Simulation summary

crystal, system, functional, remark, result
commensurately strained In0.5Ga0.5P on (001) GaAs, mean line of the regular Ga atoms inside the GaAs in a stack, r2SCAN ΔSCF on HSE06 geometries, one small model of the interface; the alloy is an ordered stand-in, "E_B(Ga 2p, solid, from GaAs VBM) − E_B(Ga 2p, GaCl3 gas, from E_vac) -9.43 eV"
Al2O3/In0.5Ga0.5As(110) stack, mean line of the regular Ga atoms inside the In0.5Ga0.5As in a stack, HSE06 ΔSCF, one small model of the interface; the alloy is an ordered stand-in, "E_B(Ga 2p, solid, from In0.5Ga0.5As VBM) − E_B(Ga 2p, GaCl3 gas, from E_vac) -9.52 eV"
a-SiO2/β-Ga2O3(001), mean line of the regular Ga atoms inside the β-Ga2O3 in a stack, r2SCAN ΔSCF on HSE06 geometries, one small model of the interface, "difference of the Ga 2p binding energy from that of gaseous GaCl3 (the solid's counted from the valence band maximum of β-Ga2O3, and the gas's from the vacuum level) -10.80 eV"
HfO2/GaN(0001) stack, mean line of the regular Ga atoms inside the GaN in a stack, PBEsol ΔSCF on HSE06 geometries, one small model of the interface, "E_B(Ga 2p, solid, from GaN VBM) − E_B(Ga 2p, GaCl3 gas, from E_vac) -10.23 eV"